Calculated properties

Q: What does RPBE//rev-vdW-DF2 give for the reaction MeCpH* → (MeCp)* + H* on Sc/Si-terminated ScSi(010) (axes c < a < b) (MeCpH: 1-methylcyclopentadiene)?
A: The intrinsic activation energy of the surface step, from the adsorbed reactant is 0.23 eV and the transition-state level on the energy profile, with the gas-phase reactant as zero is 0.00 eV.

Q: What does r2SCAN-D4//ωB97X-D3(BJ) give for the gas-phase dissociative ionization e⁻ + AlH2(nPr) → AlH2 + nPr⁺ (rearranged) + 2 e⁻ (remark: not checked against measurements)?
A: The thermodynamic threshold energy at 0 K is 10.22 eV.

Task: estimate the r2SCAN+rVV10 result for an isolated Al atom on suspended defect-free graphene, strained 6% biaxially in tension (remark: not checked against measurements).
Answer: penetration barrier through the sheet from the landing site 5.49 eV

Q: What does HSE06 ΔSCF on r2SCAN+rVV10 geometries give for a surface Al atom (bonded to 3 O, and to S of the adsorbate; 0.6 Å above the adsorbate-free surface's top heavy atom) beside reacted H2S (split into SH (on Al) and H (on O)) on pristine (0001) facet of α-phase Al2O3 (coverage 0.73 × 10¹⁴ cm⁻²) (remark: its lab check passed, but had no case like this; its calibration, in a metal, may not carry over; other products may be lower)?
A: The Al 2p3/2 XPS peak position on a binding-energy scale zeroed at the adsorbate-free surface's vacuum level and calibrated with one measured line is 78.33 eV.

Q: What does HSE06 (relaxed in HSE06) give for oxygen vacancy in amorphous indium–zinc oxide (In:Zn atomic ratio 5:1) (sample #4, 174 atoms) (remark: a learned potential made the glass; not checked against measurements; corrected for the glass's own relaxation)?
A: The minimax barrier for long-range diffusion starting at the lowest-energy site, charge state +2 is 1.31 eV.

Q: What does rev-vdW-DF2 give for the bond-breaking step that turns adsorbed AlCl2F into adsorbed AlCl2 plus fluorine adatom on Al/Co-terminated CoAl(110) (remark: this method puts whole depositions too far uphill)?
A: The reaction energy with each species adsorbed separately is 0.61 eV.

Q: What does rev-vdW-DF2 give for 1T-ZrSe2 (monolayer, free-standing), defect: Sb adatom (remark: a carrier spreads over the cell; its spin or shape changed in this method; not checked against measurements)?
A: The binding energy of the free neutral atom to the sheet (positive if bound) is 1.40 eV.

Q: What does DFT (r2SCAN) give for interstitial H in amorphous In-Ga-Zn oxide (In:Ga:Zn = 1:1:4) (156-atom sample no. 1) (remark: a learned potential made the glass; not checked against measurements; the RPA puts such levels lower in energy; the trap may ionise in a larger cell)?
A: The defect level +1/-1 below EC (positive = below the CBM), with each charge state at its minimum-energy site is -0.66 eV.

Task: estimate the DFT (LDA) result for polar orthorhombic (Pca21) ZrO2 with La on 6.25% of the cation sites and compensating vacancies on 1.56% of the O sites ((111) epitaxial film, +1% biaxial strain, alloy modeled by one Zr30La2O63 SQS) (remark: not checked against measurements).
Answer: ⟨ε^S⟩, static relative permittivity 27.3, ε⊥ (static, normal to the film plane, fixed strain) 27.2, average high-frequency dielectric constant ε∞ 5.45, clamped static relative permittivity along a (long axis) 22.8, εb at fixed strain (static) 28.5 and static dielectric tensor component ε33 at fixed strain, with 3 along the polar axis c 30.5

Task: estimate the ωB97X-D3(BJ) result for gaseous HfCl4(PH3)⁺ (doublet, cation of: tetrachloro(phosphine)hafnium).
Answer: ZPE 0.883 eV

Q: What does DFT (PBEsol) give for a single Ru adatom on bare MgO(100) (remark: the same calculation in r2SCAN+rVV10 missed its lab check on barriers)?
A: The minimum activation energy for surface diffusion by hopping is 0.568 eV.

Q: What does LAK on r2SCAN geometries give for a Ga atom (bonded to 4 O; 2.73 Å from the defect) at an O vacancy (charge +2; the missing O was bonded to 2 Ga and 1 Zn; nearest metals Ga at 1.8 Å, Zn at 2.0 Å, Ga at 2.7 Å, Zn at 3.0 Å and Zn at 3.5 Å) in amorphous indium gallium zinc oxide with an atomic ratio of In:Ga:Zn = 1:3:6 (remark: such values missed their lab check; a learned potential made the glass; includes a lasting rearrangement of the glass)?
A: The ⁷¹Ga QCC (C_Q) is 21.4 MHz.

Task: estimate the DFT (r2SCAN) result for the bcc W Σ3(111)[1-10] symmetric tilt grain boundary with interstitial C (0 K tensile test normal to the grain boundary with no lateral cell relaxation, one C atom for every 0.17 nm² of boundary, 30-site bicrystal model measuring 4.5 Å in its narrowest direction with a boundary every 14 Å) (remark: a rearranged structure's, as it gave way in part first, so it may depend much on the loading steps).
Answer: mean lateral stress (at the highest normal stress, tension positive) 27.4 GPa and shear stress on the boundary plane (at the highest normal stress) 0.0 GPa

Q: What does HSE06 on r2SCAN geometries give for an O atom (bonded to 1 In and 2 Ga; 3.10 Å from the defect) at an O vacancy holding one H (charge +1; as H on metal; the missing O was bonded to 3 Ga; nearest metals Ga at 1.8 Å, Ga at 2.2 Å, Ga at 2.3 Å, Ga at 2.8 Å and Ga at 3.4 Å) in a-In-Ga-O (cation ratio In:Ga = 1:5) (remark: such values missed their lab check; a learned potential made the glass)?
A: The nuclear quadrupole coupling constant C_Q of ¹⁷O is 5.61 MHz.

Q: What does rev-vdW-DF2 give for an ordered monolayer of the silanetriol C12H28O3Si (O-H* + R-Si(OH)3 → O-Si(OH)2R* + H2O, R = dodecyl) on β-Si3N4(0001) surface with 6.0 OH/nm² and 6.0 NH/nm² (areal density 2 nm⁻², 1-molecule supercell) (remark: this kind of calculation missed its lab check; the silanes aren't cross-linked)?
A: The film thickness from the topmost atom of the uncoated substrate to the topmost atom of the monolayer, ignoring hydrogen is 7.4 Å.

Q: What does ωB97M-V/SMD//B3LYP-D4 give for the aqueous cleavage of the Si-N bond of Si(NH2)3-NHSiH3 (a cluster model of silicon nitride) by water (helped by F⁻) (3 further explicit waters, etchant at 1 mol/L, associative path) (remark: this method missed its lab check; in ωB97M-V/SMD it lies below a neighboring minimum, so is no barrier from that side)?
A: The Gibbs energy ΔG of transition state 3 (hydrogen transfer step) with respect to infinitely separated reactants at 25 °C is 48.6 kJ/mol and the relative Gibbs energy of TS4 (Si-N bond breaking, 25 °C, separated reactants set to zero) is 44.2 kJ/mol.

Task: estimate the LAK on r2SCAN geometries result for an O atom (bonded to 1 In and 2 Ga; 3.42 Å from the defect) at interstitial H (charge -1; as H on metal; nearest metals In at 1.9 Å, In at 2.0 Å, In at 2.2 Å, Zn at 2.9 Å and Ga at 3.2 Å) in amorphous In-Ga-Zn oxide (In:Ga:Zn = 2:2:1) (remark: such values missed their lab check; a learned potential made the glass; usually not the lowest form at this charge).
Answer: nuclear quadrupole coupling constant C_Q of ¹⁷O 5.33 MHz

Q: What does rev-vdW-DF2 give for SiH2F2 on Ir(211) (remark: some starts fell apart, so it may be short-lived)?
A: The zero-point energy change on adsorption (ΔZPE) is 0.01 eV, the total net Bader charge summed over the adsorbate atoms is -0.03 e, the change in work function due to adsorption of one adsorbate per 1.09 nm² is 0.17 eV and the wavenumber of the stiffest harmonic adsorbate mode is 2196 1/cm.

Q: What does HSE06 ΔSCF on r2SCAN+rVV10 geometries give for a surface O atom (bonded to H and Hf, and to Zr of the adsorbate; donating an H bond to O; level with the adsorbate-free surface's top heavy atom) beside intact adsorbed ZrCp(NMe2)3 on amorphous HfO2 surface at a coverage of 6.7 OH per nm² (coverage 0.84 × 10¹⁴ cm⁻²) (remark: its lab check passed, but had no case like this; one small patch, and a learned potential made the glass; a bond of the surface opens)?
A: The O 1s XPS peak position on a binding-energy scale zeroed at the adsorbate-free surface's vacuum level and calibrated with one measured line is 535.35 eV and the O 1s binding energy shift relative to the substrate peak is 1.00 eV.

Task: estimate the RPBE on r2SCAN geometries result for Ir on Zr's site in amorphous Ru50Zr50 (mean over sites) (remark: not checked against measurements; a learned potential made the glass; only 1 site gave a value).
Answer: E_f of the substitutional defect relative to bulk Ir and bulk Zr 1.14 eV

Q: What does DFT (r2SCAN) give for an In atom (bonded to 6 O; 3.95 Å from the defect) at an O vacancy holding two H (charge +2; as one H on metal and a hydroxyl; the missing O was bonded to 2 Ga and 1 Zn; nearest metals Ga at 1.8 Å, Ga at 1.9 Å, Zn at 2.1 Å, Ga at 2.5 Å and Ga at 3.7 Å) in amorphous In-Ga-Zn oxide (In:Ga:Zn = 2:1:1) (remark: such values missed their lab check, which had only other elements; a learned potential made the glass; the sign means little, as η is near 1)?
A: The ¹¹⁵In C_Q is 183 MHz and the electric field gradient asymmetry parameter is 0.99.

Q: What does r2SCAN+rVV10 give for a surface Si atom (bonded to 2 O and C, and to Cl of the adsorbate; 1.9 Å below the adsorbate-free surface's top heavy atom) beside reacted ZrCl4 (split into Cl3Zr (on O) and Cl (on Si)) on CH3-terminated amorphous SiO2 (4.1 Si-CH3 nm⁻²) (coverage 0.69 × 10¹⁴ cm⁻²) (remark: one small patch, and a learned potential made the glass; other products may be lower)?
A: The Si-O bond length (min) is 1.62 Å, the longest Si-O bond distance is 1.65 Å, the r(Si-C) is 1.84 Å and the distance from surface Si to the bonded Cl atom of the adsorbate is 2.05 Å.

Q: What does HSE06 (relaxed in HSE06) give for an H at an O vacancy site in amorphous In Zn oxide with In and Zn in the atomic ratio 2:1 (Fermi level at the conduction-band minimum, relative to ½O2 and ½H2) (remark: a learned potential made the glass; not checked against measurements)?
A: The site-to-site standard deviation of the formation energy in charge state +1 is 0.26 eV.

Q: What does RPBE at r2SCAN's lattice give for the C_Si–Ni_i center in diamond cubic Si (charge 0, Cs symmetry, local vibrational mode: the 2nd highest of 3 found about its light atoms) (remark: further local modes may be missing)?
A: The harmonic frequency calculated in the 64-atom host supercell with one k-point is 591 1/cm.